Simulation summary

With rev-vdW-DF2, we obtain for the elementary step Si2H6* → SiH3SiH2* + H* on the Si termination of Mo3Si(110) at 8.9 nm⁻² Cl precoverage (1.35 nm² surface supercell) (remark: this method missed its lab check on clean surfaces' barriers; an adsorbed state may be short-lived; the layer rearranges into a higher form than its reference, and a lower one may exist; no saddle, and the path may rise further) a maximum energy along the proposed reaction path, relative to the adsorbed reactant of 1.03 eV.

Calculations on the reaction Si2H6* → 2 SiH3* on Si-terminated tetragonal WSi2(112) precovered with 8.0 Cl per nm² (1.24 nm² cell) with optB88-vdW//rev-vdW-DF2 (remark: the same calculation in rev-vdW-DF2 missed its lab check on clean surfaces' barriers; the surface itself rearranges; the layer has a lower arrangement that the search missed; may include a further rebuilding of the surface; no saddle, and the path may rise further) yield a maximum energy along the proposed reaction path, relative to the adsorbed reactant of 2.96 eV and a maximum of the proposed path's energy profile (separately adsorbed products set to zero) of 2.38 eV.

Calculations on the reaction Co(CH3CH(CH2)CH3)(tmeda)Cl* → Co(tmeda)Cl* + CH3CH(CH2)CH3* on Al/Co-terminated CoAl(110) (tmeda: tetramethylethylenediamine) with optB88-vdW//rev-vdW-DF2 (remark: the same calculation in rev-vdW-DF2 missed its lab check; a bond is so stretched that an adsorbate may be little more than its pieces; no saddle was found on the path; further bonds break past the saddle) yield a maximum energy along the proposed reaction path, relative to the adsorbed reactant of 0.15 eV.

Calculations on AlI4* dissociation to AlI3* + I* on the (110) face of Al-terminated D0₂₃ (ZrAl3-type) ZrAl3 with r2SCAN+rVV10//rev-vdW-DF2 (remark: the same calculation in rev-vdW-DF2 missed its lab check; no saddle, as the path falls straight to the products) yield a maximum energy along the proposed reaction path, relative to the adsorbed reactant of 0.19 eV.

With r2SCAN+rVV10//rev-vdW-DF2, we obtain for the surface reaction Zn(C2H5)2Cl_ads → Zn(C2H5)2_ads + Cl_ads on single-crystal W(110) (remark: the same calculation in rev-vdW-DF2 missed its lab check; a bond is so stretched that an adsorbate may be little more than its pieces; no saddle, as the path falls straight to the products) a maximum energy along the proposed reaction path, relative to the adsorbed reactant of 0.00 eV.

With rev-vdW-DF2, we obtain for the reaction Cu(CH3N(CH2)CH2CH(CH3)O)(dmap)* → Cu(dmap)* + CH3N(CH2)CH2CH(CH3)O* on Al/Cu-terminated θ-CuAl2(101) (dmap: 1-dimethylamino-2-propoxide) (remark: this method missed its lab check; the surface itself rearranges; no saddle was found on the path; the top lies below the separated reactants or products) a maximum energy along the proposed reaction path, relative to the adsorbed reactant of -0.03 eV.

With r2SCAN+rVV10//rev-vdW-DF2, we obtain for BH3* dissociating to BH2* + H* on Ir(111) at 2.5 Me-amd/nm² (1.61 nm² cell, Me-amd: N,N'-dimethylacetamidinate) (remark: the same calculation in rev-vdW-DF2 missed its lab check on clean surfaces' barriers; no saddle was found on the path; further bonds break past the saddle) a maximum energy along the proposed reaction path, relative to the adsorbed reactant of 0.00 eV and a maximum of the proposed path's energy profile (separately adsorbed products set to zero) of 0.04 eV.

With rev-vdW-DF2, we obtain for the Br-loss step SiH2Br2* → SiH2Br* + Br* on the ScSi(010) slab (Sc/Si-terminated, bulk cell edges c < a < b) (remark: this method missed its lab check; an adsorbate has partly split; it probably has a faster way to split; no saddle was found on the path) a maximum energy along the proposed reaction path, relative to the adsorbed reactant of 0.00 eV.

Calculations on the elementary step Si3H8* → SiH3SiH2SiH2* + H* on the Si termination of NbSi2(10-12) at 5.2 nm⁻² I precoverage (1.53 nm² surface supercell) with RPBE//rev-vdW-DF2 (remark: an adsorbed state may be short-lived; the surface itself rearranges; the layer rearranges into a higher form than its reference, and a lower one may exist; no saddle, as the path falls straight to the products; the reactant is unbound in this method, so this means little) yield a maximum energy along the proposed reaction path, relative to the adsorbed reactant of 0.07 eV.

Calculations on the surface reaction Zn(Me-amd)(C2H5)* ⟶ Zn(C2H5)* + Me-amd* on a Ni(111) slab (Me-amd: N,N'-dimethylacetamidinate) with r2SCAN+rVV10//rev-vdW-DF2 (remark: the same calculation in rev-vdW-DF2 missed its lab check; no saddle was found on the path) yield a maximum energy along the proposed reaction path, relative to the adsorbed reactant of 0.01 eV and an apparent barrier along the proposed path, referenced to the gas-phase reactant of -2.88 eV.

With RPBE//rev-vdW-DF2, we obtain for the reaction SiH2Cl2* → SiHCl2* + H* on Ru/Si-terminated CsCl-type RuSi(110) precovered with 12.3 O per nm² (0.97 nm² cell) (remark: the surface itself rearranges; it may split as it lands; the layer has a lower arrangement that the search missed; the search may have missed a lower arrangement of the layer; may include a further rebuilding of the surface; no saddle, and the path may rise further; the reactant is unbound in this method, so this means little) a maximum energy along the proposed reaction path, relative to the adsorbed reactant of 0.84 eV.

With RPBE//rev-vdW-DF2, we obtain for the surface reaction SiI3_ads → SiI2_ads + I_ads on Ti5Si3(0001), Si/Ti termination (remark: the program warned about an electronic state; the barrier may be far too high, as the path may not begin at the reactant's lowest pose; no saddle, as the path falls straight to the products; further bonds break past the saddle) a maximum energy along the proposed reaction path, relative to the adsorbed reactant of 0.36 eV.

With rev-vdW-DF2, we obtain for the reaction Ru(Me-amd)2(CO)2* → Ru(Me-amd)2(CO)* + CO* on Ru(0001) precovered with 1.9 Me-amd per nm² (1.59 nm² cell, Me-amd: N,N'-dimethylacetamidinate) (remark: this method missed its lab check on clean surfaces' barriers; no saddle, as the path falls straight to the products) a maximum energy along the proposed reaction path, relative to the adsorbed reactant of 0.09 eV and an apparent barrier along the proposed path, referenced to the gas-phase reactant of -3.34 eV.

Calculations on the reaction Ni(iPr-dad)* → Ni* + iPr-dad* on Al-terminated Ni2Al3(10-11) (iPr-dad: 1,4-diisopropyl-1,4-diazabutadiene) with RPBE//rev-vdW-DF2 (remark: the barrier may be far too high, as the top wasn't joined to the reactant; no saddle, as the path falls straight to the products) yield a maximum energy along the proposed reaction path, relative to the adsorbed reactant of 0.55 eV.

Calculations on the reaction AlH3(N(CH3)3)* → AlH3* + N(CH3)3* on Al-terminated RuAl(100) precovered with 5.6 Cl per nm² (1.07 nm² cell) with RPBE//rev-vdW-DF2 (remark: the search may have missed a lower arrangement of the layer; no saddle, and the path may rise further) yield a maximum energy along the proposed reaction path, relative to the adsorbed reactant of 0.87 eV and an apparent barrier along the proposed path, referenced to the gas-phase reactant of -1.15 eV.

With RPBE//rev-vdW-DF2, we obtain for the reaction Mo((CH3)3CN)(N(CH3)2)2* → Mo(N(CH3)2)2* + (CH3)3CN* on Si-terminated Mo5Si3(110) (remark: no saddle was found on the path) a maximum energy along the proposed reaction path, relative to the adsorbed reactant of 0.53 eV.